normal spinel Mg2TiO4 (Fd-3m)
functional: GGA-PBE
cell length a: 8.461 Å
experimental value: a = 8.44 Å (spinel, inverse spinel)

WTaTe₄ (P6̄m2), antimony substituting for tellurium (next to 3 Ta), 6.25% Sb doping
functional: rev-vdW-DF2
cell length a: 3.602 Å
unit-cell edge length c: 13.99 Å
average of the 3 shortest interatomic distances from the doping site: 2.828 Å
volume change per atom: -1.000 %

AuCa₂N (P2₁/m)
functional: GGA-PBEsol
cell length a: 3.500 Å
b: 4.870 Å
unit-cell edge length c: 9.142 Å

ordered Ta₀.₅Nb₀.₅C (P6̄m2), chlorine substituting for carbon (next to 3 Nb and 2 Ta), substitution level 1/16
functional: DFT-LDA
cell length a: 3.707 Å
unit-cell edge length c: 4.420 Å
average of the 5 shortest interatomic distances from the doping site: 2.511 Å
volume change per atom: 3.362 %